r2SCAN on HSE06 geometries gives Re on Ga's site in wurtzite GaN (space group P63mc) (charge +1, spin 1/2, about Cs symmetry, nucleus: Ga with 4 N at 1.94 to 1.97 Å, 3.34 Å from the atom with the most spin) (remark: the isotropic part lacks core polarization; in a test radical the isotropic part was over 25% off the all-electron value) a Fermi contact term for ⁶⁹Ga of -19.7 MHz and a ⁶⁹Ga anisotropic hyperfine parameter b (A∥ = a + 2b) of -0.52 MHz.
G0W0@ωB97X-D3(BJ)//ωB97X-D3(BJ) predicts that gaseous Ir(cod) (name: (1,5-cyclooctadiene)iridium) (remark: not checked against measurements) has an E$_{B}$ of occupied level 25 (numbered from the HOMO, degenerate levels grouped) of 24.0 eV and an E$_{B}$ of occupied level 26 (numbered from the HOMO, degenerate levels grouped) of 25.6 eV.
DD-PBE0 on HSE06 geometries predicts that the $\mathrm{Mg_{Si}}$–$\mathrm{F_{C}}$ center in 4H-carborundum (4H polytype, charge 0, spin 1/2, on the hexagonal site of C and the quasi-cubic site of Si, about C1 symmetry, nucleus: Si with 3 C at 1.85 to 1.86 Å, with the most spin) (remark: this charge is never the stable one) has a spin density integrated over the atom's Voronoi cell of 0.427 electrons.
RPBE on rescaled r2SCAN geometries gives a free-standing 2.3 nm diameter [110] nanowire of Au (space group Fm-3m) (69 atoms per repeat) (remark: this method missed its lab check on elements' work functions) a work function of 4.93 eV.
r²SCAN predicts that migration of the tantalum interstitial in molybdenum monophosphide (space group P$\bar{6}$m2) (remark: not checked against measurements) has an E$_{m}$ in the (001) plane of 1.37 eV, an upper limit on the migration energy for diffusion in all three dimensions of 1.81 eV, a highest saddle-point energy along the Ta diffusion path relative to bulk Ta of 8.31 eV, a true interstitial energy above the ground-state configuration on a host lattice site of 0.49 eV and a diffusion barrier between interstitial sites, excluding paths that rest on a host atom's site of 0.88 eV.
LAK on r2SCAN geometries gives an H atom (neighbours Zn at 1.73 Å (which has 4 O), In at 1.99 Å (4 O); nearest O at 2.51 and 2.57 Å) at interstitial H (charge -1; as H on metal; nearest metals Zn at 1.7 Å, In at 2.0 Å, Ga at 3.0 Å, In at 3.3 Å and Zn at 3.4 Å) in amorphous In-Ga-Zn oxide (In:Ga:Zn = 3:2:1) (remark: such values missed their lab check, which had only other elements; a learned potential made the glass; usually not the lowest form at this charge; includes a lasting rearrangement of the glass) a nuclear quadrupole coupling constant C_Q of ²H of 0.065 MHz and an EFG asymmetry parameter η of 0.05.
harmonic transition-state theory on optB88-vdW//rev-vdW-DF2 predicts that HCHO* → HCO* + H* on Cp-precovered Ru(0001) (1.9 Cp/nm²) (surface cell area 1.59 nm²) (remark: the same calculation in rev-vdW-DF2 missed its lab check on clean surfaces' barriers; any barrier to entering the layer is left out; may be too fast, as any rise to the separated fragments isn't counted; a reactant or product has no intact minimum) has a decadic logarithm of the reactive sticking coefficient at 300 °C in the absence of blocking by the layer of 0.0.
PBEsol on r2SCAN geometries predicts that Be at an Ni site in a-Ni$_{50}$Zr$_{50}$ (site average) (remark: not checked against measurements; a learned potential made the glass; only 2 sites gave a value; sites were chosen for an easy hop of the host's atom) has an E$_{b}$(solute–V_Ni), neighbouring pair, positive for attraction of -0.06 eV and a migration barrier into a neighboring Ni vacancy of 0.50 eV.